DFT results

DFT (PBEsol) run on AgCuF₆ [P312], +3.6% shear strain between [11-20] and [1-100] finished: softest optical mode frequency at q = 0 (negative if unstable) = 131.2 cm^-1
PET-OMat-S (machine-learned potential) run on Ca₂YS₃ [P-3m1], -1.5% uniaxial strain along [0001] finished: softest optical mode frequency at q = 0 (negative if unstable) = 117.7 cm^-1
HSE06 hybrid DFT run on Al₇As₂Sb₅ [R3m], +2% uniaxial strain along [11-20] finished: softest optical mode frequency at q = 0 (negative if unstable) = 33.35 cm^-1
DFT (PBEsol) run on In₅N₃P₂ [R-3m] finished: softest optical mode frequency at q = 0 (negative if unstable) = 60.45 cm^-1